Within r2SCAN+rVV10, the etch step (*Si)2(*SiCl)CCl + HCl(g) → (*Si)2CHCl + *SiCl2 (HCl breaking the C-Si dimer bond; C in place of the reacting Si atom) on (2×1) Si(100) with one chlorine atom chemisorbed on each atom of the surface dimers (cell area 1.18 nm²) is found to have a new C-H bond length in the product of 1.09 Å and a new Si-Cl bond length in the product of 2.08 Å.